{"formula": "LiPd7", "sg": "Fm-3m", "xc": "r²SCAN", "Bader partial charge averaged over Li sites [e]": 0.87, "Bader partial charge averaged over Pd sites [e]": -0.12}
{"formula": "AlHfIrV", "sg": "F-43m", "xc": "r²SCAN", "number of electrons in occupied 5d states per Hf atom": 3.2, "VBM-referenced center of mass of the occupied Hf 5d partial DOS [eV]": -2.94, "number of electrons in occupied 3d states per V atom": 3.9, "VBM-referenced center of mass of the occupied V 3d partial DOS [eV]": -1.79, "number of electrons in occupied 5d states per Ir atom": 8.0, "VBM-referenced center of mass of the occupied Ir 5d partial DOS [eV]": -3.44}
{"formula": "Ga2NbPd", "sg": "P4/mmm", "xc": "r²SCAN", "real part of the dielectric function at 633 nm": 2.0, "Im(ε) at 633 nm": 19}
{"formula": "BiBr6GaNa2", "sg": "R3", "xc": "HSE06", "calculated Eg^dir [eV]": 2.81, "calculated fundamental gap including spin–orbit effects [eV]": 1.71, "calculated Eg^dir (with SOC) [eV]": 1.71}